When holes in monoclinic Sn<sub>3</sub>In<sub>2</sub>S<sub>7</sub> [P2<sub>1</sub>/m, no. 11] is calculated with HSE06+SOC, the Seebeck coefficient S at T = 600 K and doping concentration 1e+18 cm⁻³ is 577 μV K⁻¹, the Seebeck coefficient S at T = 600 K and doping concentration 1e+19 cm⁻³ is 379 μV K⁻¹, the Seebeck coefficient S at T = 600 K and doping concentration 1e+20 cm⁻³ is 187 μV K⁻¹ and the Seebeck coefficient S at T = 600 K and doping concentration 1e+21 cm⁻³ is 55 μV K⁻¹.